DFT results

| Crystal | Symmetry | Case | lab value | Theory | Remark | Result |
|---|---|---|---|---|---|---|
| trigonal ordered InTe0.5Se0.25S0.25 | #156 | - | - | PBE+D3(BJ) | doubtful | density 5.392 g/cm³ |
| MgCd2Hg3Se6 | P3m1 | - | - | r2SCAN | - | density 6.360 g/cm³; mean distance to the nearest neighbour 2.645 Å; lattice constant a 4.343 Å; lattice constant c 21.18 Å; mean distance from the Se site to its 4 nearest neighbours 2.656 Å |
| trigonal TiSSe | #156 | - | - | PBE+D3(BJ) | - | density 4.561 g/cm³; mean distance to the nearest neighbour 2.451 Å; lattice constant a 3.418 Å; lattice constant c 5.719 Å; mean distance from the Ti site to its 6 nearest neighbours 2.477 Å |
| orthorhombic GaBO2Se | #46 | - | - | PBEsol | - | density 4.433 g/cm³; mean distance to the nearest neighbour 1.715 Å; lattice constant a 4.866 Å; lattice constant b 9.331 Å; lattice constant c 6.320 Å; mean distance from the Se site to its 2 nearest neighbours 2.449 Å |
| monoclinic NaFeSn2O6 | #15 | treated as non-magnetic | - | r2SCAN | - | density 5.638 g/cm³; mean distance to the nearest neighbour 2.012 Å |
| gallium(III) arsenide (GaAs) | - | [110] axis strained uniaxially by +2% | unstrained GaAs (sphalerite, F-43m): density 5318 kg/m³, or 5.318 g/cm³ | PBE | - | density 4.952 g/cm³; mean distance to the nearest neighbour 2.499 Å; shortest distance from As to its first shell of neighbours 2.499 Å; longest distance from As to its first shell of neighbours 2.516 Å; mean transverse strain -0.437 % |
| orthorhombic YAgTi2O6 | #31 | - | - | r2SCAN | - | density 5.735 g/cm³; mean distance to the nearest neighbour 1.993 Å; lattice constant a 7.631 Å; lattice constant b 5.539 Å; lattice constant c 5.323 Å; mean distance from the Ag site to its 3 nearest neighbours 2.369 Å |
| Mn | Im-3m | - | Mn (bcc): density 7.43 g/cm³ (293 K) | PBE | not the ground state | density 8.344 g/cm³; mean distance to the nearest neighbour 2.422 Å; lattice constant a 2.796 Å; mean distance from the Mn site to its 8 nearest neighbours 2.422 Å |